Simulation summary

We ran r²SCAN on a neutral vanadium monovacancy (site 1 of 2) in V$_4$Mo$_3$ [R-3m] (28-site supercell, μ_V at the V-rich limit) and found that its formation energy is 3.5 eV.
When a neutral Ca monovacancy in Ca$_2$Ag$_4$Al$_5$ [Fmmm] (33-atom supercell, elemental reference states) is calculated with MACE-MPA-0 (machine-learned potential), the formation energy is 2.5 eV.
We ran r2SCAN+D3(BJ) on a neutral O vacancy in ZnBi2O6 [P-31m] (27-atom cell, from the pure elements) and found that its formation energy is 0.8 eV.
We ran r²SCAN on a neutral As interstitial in Bi4As3 [R-3m] (28-atom cell, Bi-rich) and found that its formation energy is 0.5 eV.
We ran r2SCAN+rVV10 on a neutral B monovacancy (3-fold site) in CaW$_2$B$_6$ [Immm] (27-atom supercell, elemental reference states) (remark: doubtful: it includes the strain energy of another functional's geometry) and found that its formation energy is 2.8 eV.
When a neutral native F interstitial in CsNaPbF$_6$ [P312] (27-atom supercell, elemental reference states) is calculated with SevenNet-0+D3(BJ) (machine-learned potential), the formation energy is -0.3 eV.
When a neutral In-on-Ti antisite (11-fold site) in Ti5InGa2 [I4/mcm] (32-atom cell, from the pure elements) is calculated with PET-OMat-S (machine-learned potential), the formation energy is 0.8 eV.
When a neutral O monovacancy (site 1 of 2) in YScO$_3$ (yttrium scandate) [R3] (30-atom supercell, elemental reference states) is calculated with SevenNet-l3i5 (machine-learned potential), the formation energy is 6.9 eV.
When a neutral Ag-on-Pt antisite (6-fold site) in Pt$_7$Ag$_6$ [R-3m] (52-site supercell, μ_Ag at the Ag-rich limit) is calculated with r²SCAN (remark: doubtful), the formation energy is 0.4 eV.
When a neutral La monovacancy in Ca$_2$La$_4$As$_3$N$_2$ [I4/mmm] (33-atom supercell, elemental reference states) is calculated with PBEsol, the formation energy is 2.4 eV.
When a neutral Mg monovacancy in Mg$_2$LaZn$_4$ [I4/mmm] (28-atom supercell, elemental reference states) is calculated with rMS-RPBEl (remark: doubtful: it includes the strain energy of another functional's geometry), the formation energy is 0.6 eV.
When a neutral In-on-Al antisite (site 2 of 4) in InAl$_4$P$_4$As [R3m] (40-atom supercell, elemental reference states) is calculated with r²SCAN, the formation energy is 0.8 eV.